Computed values

AlEt3 adsorbed on bare amorphous InGaZnO4, coverage 0.86 per nm², intact / r²SCAN+rVV10 (remark: one small patch, and a learned potential made the glass; at best metastable, as a reacted form is lower in r2SCAN+rVV10) / shortest bond from adsorbate C to surface Zn: 2.09 angstrom / shortest bond from adsorbate Al to surface O: 1.82 angstrom / largest change in Al–C bond distance upon adsorption: 0.312 angstrom / largest change in C–H bond distance upon adsorption: 0.014 angstrom